* decomposition of adsorbed Al(CH<sub>3</sub>)<sub>3</sub> to adsorbed Al(CH<sub>3</sub>)<sub>2</sub> and adsorbed CH<sub>3</sub> on Ru(0001) with 5.9 preadsorbed Cl atoms per nm², 1.02 nm² surface supercell: harmonic transition-state theory on RPBE//rev-vdW-DF2 (remark: may be too fast, as any rise to the separated fragments isn't counted) log10 of the reaction probability per collision from the gas (300 °C, if the layer doesn't block it) -12.4
* the reaction Mo((CH3)3CN)2Cl2* → Mo((CH3)3CN)Cl2* + (CH3)3CN* on Mo(110) precovered with 24.0 B per nm², 1.75 nm² cell: harmonic transition-state theory on r2SCAN+rVV10//rev-vdW-DF2 (remark: the same calculation in rev-vdW-DF2 missed its lab check on clean surfaces' barriers; the barrier may be far too high, as the path may not begin at the reactant's lowest pose; the search may have missed a lower arrangement of the layer; may be too fast, as any rise to the separated fragments isn't counted) log10 of the reaction probability per collision from the gas (300 °C) 0.0
* CH<sub>3</sub>CH(CH<sub>3</sub>)OH(ad) → CH<sub>3</sub>CH(CH<sub>3</sub>)O(ad) + H(ad) on EtCp/Ir(111) (EtCp precoverage 1.9 × 10¹⁴ cm⁻²), 1.61 nm² surface supercell: harmonic transition-state theory on rev-vdW-DF2 (remark: this method missed its lab check on clean surfaces' barriers; any barrier to entering the layer is left out; may be too fast, as any rise to the separated fragments isn't counted) log10 of the reaction probability per collision from the gas (300 °C, if the layer doesn't block it) -1.7